DFT (r2SCAN) gives an O atom (bonded to 3 Ga; 2.01 Å from the defect) at interstitial H (charge +1; as a hydroxyl; nearest metals Ga at 2.3 Å, Ga at 2.6 Å, In at 2.7 Å, Zn at 3.0 Å and Ga at 3.2 Å) in amorphous In-Ga-Zn-O (In:Ga:Zn = 1:4:1) (remark: not checked against measurements; a learned potential made the glass; without the cell's charged background, about 0.2 eV higher per unit of positive charge; with the core hole its sign may differ) an O 1s binding energy shift without final-state effects, relative to the O average in the defect-free film of 1.05 eV and a ΔEB(O 1s, initial state) with respect to the same site in the defect-free cell of 0.37 eV.

DFT (r2SCAN) predicts that LiTaO3 (R3c) (isostructural with LiNbO3, stretched biaxially to equal strains in the (11-20) plane, thickness free to change) (remark: past the first instability in r2SCAN) has a stored elastic energy when biaxially strained by 16.5% of 288.1 meV atom⁻¹, a stored elastic energy when biaxially strained by 17% of 299.7 meV atom⁻¹ and a stored elastic energy when biaxially strained by 18% of 320.4 meV atom⁻¹.